We ran DFT (r2SCAN) on N at the Rh(111)/TiN(001) coincidence interface (A = 1.00 nm² per solute, coincidence lattice of 16:11 surface meshes, azimuthal rotation 4.3°, TiN strained by 2.4% and -0.8%) (remark: not checked against measurements; an idealized interface, with no sites tried inside the TiN) and found that its E$_{seg}$ at the most stable segregation site, relative to an interstitial site in bulk Rh (negative if bound) is -1.18 eV.
When zinc blende ZnO with Sn on 2.08% of the cation sites and compensating vacancies on 2.08% of the cation sites (stress-free, one quasi-random Zn46SnO48 cell) is calculated with DFT-LDA (remark: not checked against measurements), the relative energy (wurtzite phase = 0) is 22.8 meV per formula unit.
We ran rev-vdW-DF2 on As in place of one Si atom in the top plane of the Co/Si-terminated CoSi2(110) surface and found that its As height above the topmost atoms of the clean surface is 0.30 angstrom, its As offset from the lattice site is 0.38 angstrom, its nearest As–Co separation is 2.42 angstrom, its nearest As–Si separation is 2.54 angstrom, its net Bader charge of As is -0.20 e and its greatest distance moved by a host atom is 0.04 angstrom.
We ran DFT (r2SCAN) on an In atom (bonded to 5 O; 3.00 Å from the defect) at an O vacancy with one H 2.3 Å away (charge -1; as H on metal; the missing O was bonded to 1 In and 2 Zn; the metals nearest to the vacant site are Zn at 1.5 Å, Zn at 1.6 Å, In at 1.8 Å, In at 3.0 Å and In at 3.7 Å) in amorphous In-Zn oxide (In:Zn = 5:1) (remark: such values missed their lab check, which had only other elements; a learned potential made the glass; it may ionize in a larger cell; metals trap two of the electrons, and in HSE06 such forms are almost never as stable as charge +1) and found that its ¹¹⁵In quadrupole coupling C_Q (eQV_zz/h) is 129 MHz and its asymmetry η$_Q$ of the quadrupole coupling tensor is 0.75.
We ran ωB97X-D3(BJ) on gaseous Pt(CO)2(thf)⁺ (doublet, cation of: dicarbonyl(tetrahydrofuran)platinum) and found that its highest CO ligand spin population (Hirshfeld) is 0.12 and its Hirshfeld spin population on the tetrahydrofuran ligand is 0.07.
When Ag at an interstitial site in BiSbTe$_3$ (space group P2/m) (atomically ordered alloy) is calculated with hybrid DFT (HSE06), the r$_{min}$(Ag–Te), charge state q = +1 is 2.96 angstrom.
When Rh on Ga's site in GaAl3P4 (space group P-43m) (an ordered alloy) is calculated with r²SCAN with HSE06 band edges (remark: less sure for a partly filled d or f shell; a charge may not be stable), the (+2/+1) defect level above the top of the valence band is 0.27 eV and the (+2/+1) defect level below the bottom of the conduction band is 2.04 eV.
When F on O's site next to N on O's site in MgO (space group Fm-3m) (charge 0) is calculated with DFT (r2SCAN) (remark: such values missed their lab check), the O 1s binding-energy shift from the defect-free crystal in the initial-state approximation (average of 3 atoms 3.9 Å from the defect center) is 0.15 eV and the initial-state shift in O 1s core-electron binding energy (ΔCEBE) from its perfect-crystal value, for a single atom 4.4 Å from the defect center is 0.16 eV.
We ran optB86b-vdW on a bilayer of BiTeI (Te-Bi-I from the bottom) on BiTeI (I-Bi-Te from the bottom) sliding from AcB CaB to AcB AbC stacking (registry given bottom first, anions in caps) (remark: the same calculation in r2SCAN+rVV10 missed its lab check; sensitive to the choice of valence shells) and found that its width of a shear domain wall in the Frenkel–Kontorova model is 2.32 nm.
When CCCHCCF* → CCCHCC* + F* on Al/Cu-terminated θ-CuAl$_2$(101) is calculated with harmonic transition-state theory on optB88-vdW//rev-vdW-DF2 (remark: the same calculation in rev-vdW-DF2 missed its lab check on barriers), the log10 of the forward rate coefficient in s⁻¹ at 200 °C is 8.5, the log10 of the forward rate coefficient in s⁻¹ at 300 °C is 9.2, the log10 of the forward rate coefficient in s⁻¹ at 400 °C is 9.7 and the base-10 logarithm of the per-site reverse rate constant in s⁻¹ at 300 °C and unit coverages is -7.6.
We ran DFT (PBEsol) on the band of the O-H stretch of hydrogen-bonded OH bonded to two Al (the highest in wavenumber of 4 such; one mode per cell) at the reacting site after the step O-H* + (O)2HfCl2* → (O)3HfCl* + HCl (earlier: HfCl4 binds at O-H and loses Cl as HCl, then the grafted group loses Cl as HCl to another O-H) on hydroxylated α-Al2O3(0001), with 15.3 bridging OH per nm² (1.4 nm² cell) (remark: not checked against measurements; the product may have lower forms; rough, from few k-points) and found that its I$_{IR}$ per cell (in-plane, x + y) is 480 km/mol.
We ran LAK on r²SCAN geometries on an O atom (bonded to 3 In and 1 Ga; 3.87 Å from the defect) at interstitial H (charge +1; as a hydroxyl; nearest metals In at 2.6 Å, In at 2.8 Å, In at 2.8 Å, Ga at 3.3 Å and In at 3.6 Å) in amorphous indium gallium oxide with an atomic In:Ga ratio of 2:1 (remark: such values missed their lab check; a learned potential made the glass; the sign means little, as η is near 1) and found that its ¹⁷O quadrupolar coupling constant C_Q is -3.12 MHz.
When gaseous CoCp(PF3) (name: (cyclopentadienyl)(trifluorophosphine)cobalt) is calculated with ωB97M-V//ωB97X-D3(BJ) (remark: a ground state's spin is unsure), the energy of the relaxed cation relative to the cation at the neutral geometry is -0.41 eV.
When a Si atom (bonded to 4 O at 1.62 to 1.66 Å; 2.7 Å from the defect's centre; 4.4 Å into the amorphous SiO2 from the interface) at an O vacancy (charge +2; 6.2 Å into the amorphous SiO2 from the interface) in a stack of monoclinic HfO2(001) on amorphous SiO2 is calculated with HSE06 ΔSCF (remark: atoms' shifts narrowly missed their lab check; one small model of the interface; includes a wider rearrangement of the stack; atoms move off their sites; the frozen core made Si's shifts 12% too large in test molecules; not converged with the cell's size), the Si 2p core-level shift with respect to the mean binding energy in the interior of a-SiO$_2$ without the defect is 1.00 eV.
When the insertion InF$_3$(g) + SiF$_2$(g) → In(SiF$_3$)F$_2$(g) is calculated with ωB97X-D3(BJ), the reaction entropy change ΔS at 298 K and a pressure of 1 bar is -158.1 J/(mol K) and the ΣZPE(products) − ΣZPE(reactants) is 9.4 kJ mol⁻¹.
We ran HSE06 on r²SCAN geometries on In on Ga's site at the perfect screw dislocation in gallium(III) phosphide (GaP) (space group F-43m) (Burgers vector 1/2⟨110⟩, line along ⟨110⟩, core structure: glide set, reconstructed with a double period, one defect per 15.4 Å of line) (remark: the same calculation in r2SCAN missed its lab check in Si) and found that its E$_b$ to the dislocation (q = 0, E$_b$ > 0 attractive) is 0.31 eV.
When Nb on Hf's site next to Si on Hf's site in monoclinic HfO2 (space group P21/c) (in its lowest form at each charge) is calculated with hybrid DFT (HSE06) (remark: not checked against measurements), the formation enthalpy change ΔH$_f$ of the defect (q = +1, E$_F$ = E$_{VBM}$) at -1.5% hydrostatic volumetric strain is -107 meV, the formation enthalpy change ΔH$_f$ of the defect (q = +1, E$_F$ = E$_{VBM}$) at +1.5% hydrostatic volumetric strain is 86 meV, the strain-induced shift in formation energy under -2% in-plane biaxial strain on (001), q = +1, E$_F$ = E$_{VBM}$ is -480 meV, the strain-induced shift in formation energy under +2% in-plane biaxial strain on (001), q = +1, E$_F$ = E$_{VBM}$ is 171 meV, the formation energy relative to the unstrained crystal at -1% strain under [100] uniaxial stress, charge +1, Fermi energy at the valence band edge is -35 meV and the formation energy relative to the unstrained crystal at +1% strain under [100] uniaxial stress, charge +1, Fermi energy at the valence band edge is 27 meV.
When the reaction NiCp(NO)* → Ni(Cp)* + NO* on Si-terminated NiSi2(111) precovered with 5.2 CH3 per nm² (in-plane cell area 1.15 nm²) is calculated with RPBE//rev-vdW-DF2 (remark: it binds differently on the clean surface), the difference in gas-referenced transition-state energy between the covered and clean surfaces (covered − clean) is 1.04 eV.
We ran RPBE//r²SCAN+rVV10 on the ligand transfer F* + Hhfac → hfac* + HF, which hands hfac to a top Hf atom (originally bonded to 6 F) on (-111)-oriented HfF$_4$ surface (surface area of 1.78 nm² per cell) (remark: not checked against measurements) and found that its energy of the most stable bound state found, relative to the separated reactants is 0.38 eV and its E(separated products) − E(most strongly bound state found) is 0.17 eV.
We ran PBEsol on HSE06 geometries on Se at a substitutional site neighboring Al at a substitutional site in diamond cubic elemental silicon (space group Fd-3m) (charge 0, spin 1/2, about C3v symmetry, nucleus: Si with 3 Si at 2.34 Å and 1 Se at 2.50 Å, with the most spin, mean of 3 alike) (remark: probably depends on the cell's size) and found that its spin density integrated over the atom's Voronoi cell is 0.095 electrons.
When Ga on Hf's site next to N on O's site in HfZrO4 (space group Pc) (polar orthorhombic phase, Hf and Zr in alternate (001) planes, charge -1, spin 1/2, on the O site with 2 Hf and 1 Zr at a mean 2.11 Å, about C1 symmetry, nucleus: O with 1 Hf at 2.03 Å and 2 Zr at 2.03 to 2.13 Å, 2.91 Å from the atom with the most spin) is calculated with r²SCAN on HSE06 geometries (remark: this charge is never the stable one; in a test radical the isotropic part was over 25% off the all-electron value), the isotropic hyperfine interaction with the oxygen-17 nucleus is -7.63 MHz and the axial component of the ¹⁷O hyperfine tensor, (A∥ − A$_{iso}$)/2 is -3.04 MHz.
When an N atom (in CH6AlN2; bonded to H, N and Al; accepting 2 H bonds from N, donating an H bond to N) of the adsorbed product of the step N-AlMe2* + N2H4 → N-AlMe(NHNH2)* + CH4 (earlier: AlMe3 monomer binds at N-H and loses Me as CH4) on (10-10)-oriented AlN whose outermost Al atoms each carry one NH$_2$ and whose outermost N atoms each carry one H (areal coverage of 1.08 per square nanometer) is calculated with PBEsol ΔSCF on r²SCAN+rVV10 geometries (remark: not checked against measurements; the product may have lower forms), the N 1s binding energy minus that of N bonded to 2 H and N in gaseous N$_2$H$_4$ is -3.61 eV.
When solid Ru(C17H29)(C13H19) (C17H29 has SMILES CC(C)(C)c1cc(C(C)(C)C)[c-](C(C)(C)C)c1, C13H19 has SMILES C=C(C)[CH-]C1=CCC2CC1C2(C)C) (molecular crystal, P212121, Z = 4 (primitive cell), model packing from the Fe analogue, not an observed structure) is calculated with rev-vdW-DF2, the mass per unit volume is 1.296 g/cm3, the minimum cell length is 9.520 angstrom, the second-smallest lattice parameter, median(a, b, c) is 14.814 angstrom and the length of the longest crystallographic axis is 18.525 angstrom.
We ran transition-state theory on HSE06-D3(BJ)//r²SCAN+rVV10 on the reaction AlMe2(OiPr) → AlMe(OiPr)* + Me* (dissociative adsorption) on clean a-InGaZnO$_4$ slab (in-plane supercell area of 1.16 nm²) (remark: r2SCAN+rVV10 missed its lab check on barriers; a lower path may exist; one patch of a glass that a learned potential made) and found that its common logarithm of the rate coefficient in s⁻¹ for reaction from the adsorbed state at T = 100 °C is 6.1, its common logarithm of the rate coefficient in s⁻¹ for reaction from the adsorbed state at T = 200 °C is 7.3, its common logarithm of the rate coefficient in s⁻¹ for reaction from the adsorbed state at T = 300 °C is 8.1 and its common logarithm of the rate coefficient in s⁻¹ for reaction from the adsorbed state at T = 400 °C is 8.7.